With DFT-HSE06, we obtain for the (Zn_{Si} + Zn_{Si}) complex in silicon (Si) (charge +1, spin 1/2, about C2h symmetry, nucleus: Si with 4 Si at 2.35 to 2.36 Å, 3.79 Å from the atom with the most spin, mean of 4 alike) (remark: probably depends on the cell's size; sensitive to the k-mesh; the isotropic part lacks core polarization) a weakest principal silicon-29 hyperfine coupling of -0.43 MHz, an intermediate-magnitude principal value of the ²⁹Si hyperfine tensor of -0.69 MHz and a ²⁹Si HF tensor principal value Aii (largest in magnitude) of -9.27 MHz.